Calculated properties

BaV(PO4)2 [C2/m] | r²SCAN+U | mean Bader charge (Ba) 1.72 e | mean Bader charge (V) 2.33 e | mean Bader charge (P) 3.89 e | mean Bader charge (O) -1.48 e
FeGaS7Sm3 [P6_3] | DFT-HSE06 (remark: 4f levels left out) | theoretical band gap 2.50 eV
Zr5Co4Pt [P4/mmm] | DFT-r2SCAN | states at the Fermi level per eV per atom of its element (Zr 4d) 0.95 | states at the Fermi level per eV per atom of its element (Co 3d) 0.27 | states at the Fermi level per eV per atom of its element (Pt 5d) 0.42
As2MnO6 [P-31m] | r²SCAN+U | shear modulus 76.0 GPa | Young's modulus 196 GPa | Poisson ratio 0.29 | density 5.29 g/cm³ | hydrostatic bulk modulus 141 GPa | universal anisotropy index 1.1